First-principles data

stannite Cu2HgGeS4 / r²SCAN, harmonic / mean force constant of Cu (r2SCAN) 59 N/m